Simulation summary

Q: What does rev-vdW-DF2 give for Mg2HfZn3 in P4/mmm (remark: doubtful: it includes the strain energy of another functional's geometry)?
A: The E_form is -0.1 eV/atom.

Q: What does vdW-DF3-opt1 give for Ta4VGe3 in I4/mcm (remark: doubtful: it includes the strain energy of another functional's geometry)?
A: The E_form is -0.4 eV/atom.

Q: What does HSE06 give for VNiGe in Pnma (remark: doubtful: it includes the strain energy of another functional's geometry)?
A: The E_form is -0.4 eV/atom.

Q: What does optB88-vdW give for InAl2Ga3Te3Se3 in Cm (remark: doubtful: it includes the strain energy of another functional's geometry)?
A: The E_form is -0.5 eV/atom.

Q: What does r2SCAN give for InGaSe3 in C2/m (remark: doubtful: it includes the strain energy of another functional's geometry)?
A: The E_form is -0.6 eV/atom.

Q: What does PET-MAD-S 1.6 (machine-learned potential) give for Ti2VSi2Ge in Cmmm?
A: The E_form is -0.4 eV/atom.

Task: estimate the PBEsol result for InGa3Al4Sb7As in P1.
Answer: E_form -0.1 eV/atom

Task: estimate the r²SCAN+SOC result for Ta4Ti2SnPb in C2 (remark: doubtful: it includes the strain energy of another functional's geometry).
Answer: E_form 0.0 eV/atom

Task: estimate the SOGGA result for Au2C3Se3 in P-1 (remark: doubtful: it includes the strain energy of another functional's geometry).
Answer: E_form 0.3 eV/atom

Task: estimate the PET-OMAD-S (machine-learned potential) result for La2Ir2AlGa2 in Cm.
Answer: E_form -0.8 eV/atom

Task: estimate the PBEsol result for Hg3Te2Se in Pm.
Answer: E_form -0.1 eV/atom

Task: estimate the PET-OMat-S (machine-learned potential) result for La6HfSc2 in Immm.
Answer: E_form 0.1 eV/atom

Task: estimate the r²SCAN+SOC result for Ti4IrAu in P4/mmm (remark: doubtful: it includes the strain energy of another functional's geometry).
Answer: E_form -0.6 eV/atom

Task: estimate the MS-PBEl result for AgIn2Te3I in Cm (remark: doubtful: it includes the strain energy of another functional's geometry).
Answer: E_form -0.3 eV/atom

Task: estimate the mBEEF result for A15 Nb3Te.
Answer: E_form -0.3 eV/atom

Q: What does r²SCAN+rVV10 give for SrPb2F6 in Immm?
A: The E_form is -3.2 eV/atom.

Q: What does HSE06+D3(BJ) give for a sheet of Na2ZrCl6 in R-3 (1 layer) (remark: doubtful: it includes the strain energy of another functional's geometry)?
A: The E_form is -2.0 eV/atom.

Task: estimate the HSE06 result for CdCoOS in P4/nmm (remark: doubtful: it includes the strain energy of another functional's geometry).
Answer: E_form -0.8 eV/atom

Task: estimate the BEEF-vdW result for BaGa5 in P6/mmm (remark: doubtful: it includes the strain energy of another functional's geometry).
Answer: E_form -0.3 eV/atom

Task: estimate the PBEsol result for MgGa2 in I4/mmm.
Answer: E_form -0.1 eV/atom
When MgGa2 (phase not stated) is measured, the formation enthalpy is -34.2 kJ/mol (referred to solid Mg and solid Ga).

Task: estimate the rVV10 result for ordered Hf0.25Zr0.75Cl2 in Cm.
Answer: E_form -1.8 eV/atom

Task: estimate the MS-PBEl result for KAg3ZrSe2S2 in Cmm2.
Answer: E_form -0.8 eV/atom

Q: What does PBEsol give for Y10FeNiTe8 in P4/m?
A: The E_form is -1.1 eV/atom.

Q: What does HSE06 give for CdZn7S6Te2 in P3m1 (remark: doubtful: it includes the strain energy of another functional's geometry)?
A: The E_form is -0.8 eV/atom.